compound, case, functional, remark, mean static permittivity (at fixed strain), static permittivity normal to the film (at fixed strain), mean optical permittivity, static permittivity along the long axis a (at fixed strain), static permittivity along b (at fixed strain), static permittivity along the polar axis c (at fixed strain)
polar orthorhombic (Pca21) HfO2 with Be on 3.12% of the cation sites and compensating vacancies on 1.56% of the O sites, "(111) film at -2% biaxial strain, one quasi-random Hf31BeO63 cell", DFT-LDA, not checked against measurements, 20.0, 21.5, 5.10, 17.9, 21.6, 20.3